Simulation summary

When nitrogen substituting for oxygen near the interface of amorphous HfO2 on amorphous In3GaZn2O8 (d = 2.6 Å from interface 1 into a-In3GaZn2O8, first shell 3 In / 1 Zn) is calculated with DFT-r2SCAN (remark: one site in one model; a metastable level in HSE06; the glass itself may hold the carrier; includes a wider rearrangement of the stack; not converged with the cell's size; its depth differs with its charge; the same calculation in HSE06 missed its lab check), the thermodynamic transition level ε(+4/+3) relative to the valence band maximum of amorphous In3GaZn2O8 is 1.12 eV.